Computed values

Calculations on cubic double perovskite GaO₆SbSr₂ with WC yield a computed smallest valence-to-conduction band gap at the same k-point of 1.074 eV. With LDA, we obtain for C₂SiTi (space group P3m1, trigonal) (+3% biaxial strain parallel to (0001), zero out-of-plane strain) a hole effective mass (harmonic mean over directions) of 4.768 m₀. Calculations on Ba₂O₉SnSrZr₂ (space group P3m1, trigonal) (pressure: 4 GPa) with PBE yield a computed energy band gap of 3.95 eV. With GFN1-xTB (tight binding), we obtain for B₂NP (space group P-6m2, hexagonal) (pressure: 3 GPa) (remark: doubtful: it relaxed to a cell whose proportions differ from the given one's by over 8%) a hole effective mass (harmonic mean over directions) of 0.205 m₀. With r2SCAN+rVV10, we obtain for MgCu2 (space group I4/mmm) (+1.5% uniaxial strain along [100]) a density of states within about 0.2 eV of the Fermi energy of 0.308 states/eV per atom and a mean Fermi velocity ⟨vF⟩ of 10.86 10⁵ m/s. Experiment gives Fe (Im-3m) a shear modulus of 82 GPa (polycrystal, electrolytic) and a Young's modulus of 210 GPa (99% Fe). Calculations on Fe (space group Fm-3m, cubic) with PET-OMat-S (machine-learned potential) yield a Hill-averaged shear modulus GH of 99.68 GPa, an E_VRH of 228.4 GPa, an elastic stiffness constant C11 of 167.2 GPa, an elastic stiffness constant C12 of 77.52 GPa and an elastic stiffness constant C44 of 168.8 GPa. Calculations on a 2D slab of C (both in-plane lattice constants changed by +0.8%) with PBE yield an E_strained − E_unstrained of 4.235 meV atom⁻¹ and a mean in-plane 2D stress (positive = tensile) of 3.203 N/m. Calculations on CoCu₃Ni₂P₃ (space group Amm2, orthorhombic) (ε_biax = -0.5% in the (010) plane) with vdW-DF-C09 yield a Fermi-level density of states of 0.503 states/eV per atom, an E_strained − E_unstrained of 0.356 meV atom⁻¹ and an avg. in-plane stress (+ = tension) of -1.107 GPa.